DFT results

Formula & Space group & System & Method & Remark & Binding energy to the dislocation (positive if they attract, charge 0) [eV] \\
\hline
SiC & P6$_{3}$mc, #186 & Si-site Ge at the C core of the vacancy-type Frank partial dislocation, 4H polytype, Burgers vector 1/4[0001], line along ⟨11-20⟩, fault plane (0001), lowest core structure found, one defect per 12.3 Å of line & r2SCAN meta-GGA & this method missed its lab check in Si; the clean core has a lower form, which was corrected for; the core shifts or is rebuilt, so it depends on the defects' spacing & 0.57 \\